1. Ca3Sn2GeTe6 (P1): OFR2 (remark: doubtful: it includes the strain energy of another functional's geometry) excess enthalpy over a mechanical mixture of Pm CaGeTe2 and Pm CaSnTe2 1.405 meV per atom